Calculated properties

LiHf4InC2 in P-6m2 was studied in PBEsol, where its lowest ω_opt(Γ) (< 0 if imaginary) equals 34.85 cm-1, its e-ph resistivity at room temperature (I ∥ ab) equals 19.46 uOhm cm, its c-axis ρe-ph at room temperature equals 172.7 uOhm cm, its electron-phonon interaction constant lambda equals 0.279 and its electronic mean free path ℓ at room temperature equals 7.090 nm. Within SevenNet-0 (machine-learned potential), Ag1 Pd2 Pt1 in P4/mmm, no. 123 is found to have a lowest ω_opt(Γ) (< 0 if imaginary) of 72.06 cm-1. Within r2SCAN, Ir2 Ni1 in P-3m1, no. 164 (-1% [11-20] uniaxial strain) is found to have a lowest ω_opt(Γ) (< 0 if imaginary) of 95.07 cm-1. Within PET-OMat-S (machine-learned potential), Fe1 Ga2 Si1 in P63/mmc, no. 194 is found to have a lowest ω_opt(Γ) (< 0 if imaginary) of 89.91 cm-1. VHfMoC3 in P-3m1 was studied in PBEsol, where its lowest ω_opt(Γ) (< 0 if imaginary) equals 86.38 cm-1. BaSrTe2 in R3m was studied in r2SCAN, where its lowest ω_opt(Γ) (< 0 if imaginary) equals 73.04 cm-1, its direction-averaged optical dielectric constant equals 5.319, its mean long-wavelength refractive index equals 2.306 and its Δn (ne − no) equals 0.110. Within EAM (force field), Ti2 W1 Zr1 in P4/mmm, no. 123 is found to have a lowest ω_opt(Γ) (< 0 if imaginary) of 131.4 cm-1. Li2 Se4 Sn1 Th1 in P2/m, no. 10 (-3% isotropic strain within the (001) plane) was studied in r2SCAN, where its lowest ω_opt(Γ) (< 0 if imaginary) equals 34.68 cm-1. Within PBEsol, Hf1 Nb1 O6 W1 in P1, no. 1 is found to have a lowest ω_opt(Γ) (< 0 if imaginary) of 41.79 cm-1. ordered Ge0.25Sn0.625Si0.125 in Cmm2, no. 35 was studied in PBEsol, where its lowest ω_opt(Γ) (< 0 if imaginary) equals 40.46 cm-1. CrB-type ScSi in Cmcm was studied in HSE06, where its lowest ω_opt(Γ) (< 0 if imaginary) equals 192.4 cm-1. Au1 In1 Te2 in R3m, no. 160 was studied in MACE-MPA-0 (machine-learned potential), where its lowest ω_opt(Γ) (< 0 if imaginary) equals 22.23 cm-1.